Ta2NaKO6 in Fm-3m
functional: MACE-MPA-0 (machine-learned potential)
remark: without LO-TO splitting
highest Γ-point phonon frequency: 913 cm^-1

NbMo3 in Immm, at 8 GPa
functional: DFT-PBEsol
remark: without LO-TO splitting
highest Γ-point phonon frequency: 284 cm^-1

Li3FrS2 in P-3m1, under biaxial strain of +1% in the (10-10) plane
functional: DFT-r2SCAN
remark: without LO-TO splitting
highest Γ-point phonon frequency: 664 cm^-1

Sb4Al4NAs7 in R3m
functional: PET-OMat-S (machine-learned potential)
remark: without LO-TO splitting
highest Γ-point phonon frequency: 511 cm^-1